DFT-r2SCAN predicts that NiIr2Si2 (P-3m1) has an average volume per atom of 13.4 Å3/atom.

DFT (LDA) gives Mg<sub>4</sub>Ca<sub>2</sub>Se<sub>3</sub>S<sub>3</sub> (P2/c, No. 13) (periodic 2/2 multilayer) (remark: doubtful) a conduction-band effective mass of 0.44 m₀.

DFT-PBEsol gives A-type Y2O3 (P-3m1) a modulus of rigidity (Hill average) of 51.43 GPa, a Young's modulus (Voigt–Reuss–Hill average) of 138.6 GPa, a C<sub>11</sub> of 259.2 GPa, a C<sub>12</sub> of 149.5 GPa, a C<sub>13</sub> of 101.3 GPa and a C<sub>33</sub> of 182.3 GPa. In the lab, Y2O3 (Ia-3) shows a shear modulus of 67 GPa and a Young's modulus of 180 GPa (ceramic, 298 K).

BEEF-vdW gives the La-Ta-Fe-Sn compound LaTaFeSn<sub>2</sub> (Cmme, No. 67) (periodic 1/1 multilayer) a total magnetic moment per atom of 0.48 μ_B/atom.

mBEEF gives praseodymium iron silicide (PrFeSi<sub>2</sub>) (Cmcm, No. 63) a N(E) within ~0.4 eV of E<sub>F</sub> of 0.967 states/eV per atom, a spin polarisation near the Fermi level of 36.55 % and a largest local spin magnetic moment μ<sub>spin</sub> of 2.061 Bohr magnetons.

DFT-PBEsol predicts that barium calcium silver germanide (BaCaAg<sub>4</sub>Ge<sub>4</sub>) (P4/nmm, No. 129) (periodic 2/2 multilayer) has a calculated bandgap energy of 0.00 eV.

SevenNet-0 (machine-learned potential) predicts that Ba<sub>4</sub>Sb<sub>2</sub>Sn<sub>2</sub>AsP (Pm, No. 6) (periodic 1/1 multilayer) has an average volume per atom of 39.5 Å3/atom.

vdW-DF3-opt2 gives a 2D sheet of tantalum(IV) selenide (TaSe<sub>2</sub>) (double layer, interlayer rotation 180°, Se–Se eclipsed across the interface) a vacuum work function of 4.99 eV.

DFT-r2SCAN predicts that LiCuAl2Se2S2 (P-4) (2 + 2 superlattice) has a conduction-band effective mass of 0.52 m₀.

PET-MAD-S 1.6 (machine-learned potential) gives Pb<sub>2</sub>SeS (P4/mmm, No. 123) (periodic 1/1 multilayer) an average volume per atom of 28.2 Å3/atom.

DFT-r2SCAN gives Zn<sub>2</sub>Ru<sub>2</sub>Y<sub>4</sub>BC (Pmma, No. 51) (periodic 2/2 multilayer) an average volume per atom of 19.5 Å3/atom.

vdW-DF predicts that hcp copper has a N(E) within ~0.4 eV of E<sub>F</sub> of 0.297 states/eV per atom.

DFT (LDA) predicts that LiNbFePb (F-43m) has a conduction-band effective mass of 0.46 m₀.

DFT-PBEsol gives zinc hafnium tin oxide (Zn<sub>2</sub>HfSnO<sub>6</sub>) (R3, No. 146) (periodic 2/2 multilayer) an E<sub>form</sub> of -2.13 eV per atom.

PET-OMat-S (machine-learned potential) gives TaNbFe4Pt2 (P4/mmm) (1 + 1 superlattice) an average volume per atom of 13.9 Å3/atom.

DFT-PBEsol gives the Ta-Nb-W-Ga compound TaNb<sub>2</sub>WGa<sub>2</sub> (P4mm, No. 99) (periodic 2/2 multilayer) an average volume per atom of 16.4 Å3/atom.